r2SCAN predicts that SnP2S6 (space group R3) has a density ρ of 2.87 g/cm3, a signed distance to the hull of all other phases (positive above) of -39 meV atom⁻¹ and an E_coh per atom of 3.45 eV atom⁻¹.
r2SCAN gives ThRu4P12 (space group Im-3) a density ρ of 6.36 g/cm3, a signed distance to the hull of all other phases (positive above) of -16 meV atom⁻¹ and an E_coh per atom of 5.00 eV atom⁻¹.
r²SCAN+rVV10 predicts that Zr2CCl2 (space group P-3m1) has a density ρ of 4.81 g/cm3, a signed distance to the hull of all other phases (positive above) of -128 meV atom⁻¹, an E_coh per atom of 6.23 eV atom⁻¹ and a density of states at the Fermi level of 0.27 per eV per atom.
r2SCAN gives cubic Zn(CN)2 (space group P-43m) a density ρ of 1.91 g/cm3, a signed distance to the hull of all other phases (positive above) of 284 meV atom⁻¹ and an E_coh per atom of 5.09 eV atom⁻¹. Measurements on Zn(CN)2 (P-43m) find a density of 1.852 g/cm³ (C3, cubic).
r2SCAN predicts that ThPd (space group Pnma) has a density ρ of 11.51 g/cm3, a signed distance to the hull of all other phases (positive above) of -34 meV atom⁻¹, an E_coh per atom of 5.79 eV atom⁻¹ and a density of states at the Fermi level of 0.84 per eV per atom.
r2SCAN gives Na2LiVO4 (space group I-4) a density ρ of 2.70 g/cm3 and an E_coh per atom of 4.87 eV atom⁻¹.
r2SCAN gives AlN a density ρ of 3.27 g/cm3, a signed distance to the hull of all other phases (positive above) of -1623 meV atom⁻¹ and an E_coh per atom of 5.82 eV atom⁻¹. In the lab, it shows a density of 3.26 g/cm³ (wurtzite, 300 K) and a cohesive energy of 5.8 eV per atom (wurtzite).
r2SCAN predicts that cubic antiperovskite Ca3GeO (space group Pm-3m) has a density ρ of 3.33 g/cm3, a signed distance to the hull of all other phases (positive above) of -20 meV atom⁻¹ and an E_coh per atom of 4.34 eV atom⁻¹.
r²SCAN+rVV10 gives NaY2AgSe4 (space group P2/m) a density ρ of 5.32 g/cm3, a signed distance to the hull of all other phases (positive above) of 24 meV atom⁻¹ and an E_coh per atom of 4.66 eV atom⁻¹.
r2SCAN predicts that wurtzite MnO has a density ρ of 4.58 g/cm3 and an E_coh per atom of 4.94 eV atom⁻¹. In the lab, MnO (Fm-3m) shows a density of 5.4 g/cm³ (given as specific gravity) and a cohesive energy of 219 kcal/mol, or 4.75 eV per atom (six-coordinate structure).
r²SCAN+rVV10 gives 1T-PtSe2 (space group P-3m1) a density ρ of 9.23 g/cm3, a signed distance to the hull of all other phases (positive above) of -106 meV atom⁻¹, an E_coh per atom of 4.28 eV atom⁻¹ and a density of states at the Fermi level of 0.08 per eV per atom. When it is measured, the density is 9.53 g/cm³.
PBEsol gives Zr2SeS2 (space group C2/m) a density ρ of 5.26 g/cm3 and a density of states at the Fermi level of 0.43 per eV per atom.
r2SCAN gives KCu4AsS4 (space group P21) a density ρ of 4.26 g/cm3, a signed distance to the hull of all other phases (positive above) of 21 meV atom⁻¹ and an E_coh per atom of 3.58 eV atom⁻¹.
r²SCAN+rVV10 predicts that tetragonal Rb2TeBr6 (space group I4/m) has a density ρ of 4.21 g/cm3, a signed distance to the hull of all other phases (positive above) of -83 meV atom⁻¹ and an E_coh per atom of 2.64 eV atom⁻¹.
r2SCAN gives RbBaIrH6 (space group F-43m) a density ρ of 5.15 g/cm3, a signed distance to the hull of all other phases (positive above) of -35 meV atom⁻¹ and an E_coh per atom of 3.28 eV atom⁻¹.
r²SCAN+rVV10 gives Sr5Ag6Te2 (space group P-3m1) a density ρ of 5.74 g/cm3, a signed distance to the hull of all other phases (positive above) of 61 meV atom⁻¹, an E_coh per atom of 3.34 eV atom⁻¹ and a density of states at the Fermi level of 0.31 per eV per atom.
r2SCAN gives PbSb2O6 (space group P-31m) a density ρ of 6.85 g/cm3, a signed distance to the hull of all other phases (positive above) of -82 meV atom⁻¹ and an E_coh per atom of 4.32 eV atom⁻¹.
r2SCAN gives CeTh2O6 (space group Immm) a density ρ of 9.07 g/cm3, a signed distance to the hull of all other phases (positive above) of 7 meV atom⁻¹ and an E_coh per atom of 7.68 eV atom⁻¹.
r2SCAN predicts that Cs2BaF4 (space group Cmmm) has a density ρ of 3.69 g/cm3, a signed distance to the hull of all other phases (positive above) of 85 meV atom⁻¹ and an E_coh per atom of 4.33 eV atom⁻¹.
r2SCAN gives K2Ti2O5 (space group C2/m) a density ρ of 3.01 g/cm3, a signed distance to the hull of all other phases (positive above) of 0 meV atom⁻¹ and an E_coh per atom of 5.72 eV atom⁻¹.
r2SCAN predicts that CaCuZnP2 (space group P3m1) has a density ρ of 4.24 g/cm3, a signed distance to the hull of all other phases (positive above) of 68 meV atom⁻¹, an E_coh per atom of 3.54 eV atom⁻¹ and a density of states at the Fermi level of 0.37 per eV per atom.
PBE gives NaAuZn (space group P4/nmm) a density ρ of 7.16 g/cm3, a signed distance to the hull of all other phases (positive above) of -17 meV atom⁻¹, an E_coh per atom of 2.00 eV atom⁻¹ and a density of states at the Fermi level of 0.28 per eV per atom.
r2SCAN predicts that ordered Ba0.5Sr0.5Pt (space group P-6m2) has a density ρ of 8.79 g/cm3, an E_coh per atom of 4.68 eV atom⁻¹ and a density of states at the Fermi level of 0.227 per eV per atom.
r²SCAN+rVV10 predicts that YBiNb2O8 (space group C2) has a density ρ of 6.71 g/cm3, a signed distance to the hull of all other phases (positive above) of 10 meV atom⁻¹ and an E_coh per atom of 6.53 eV atom⁻¹.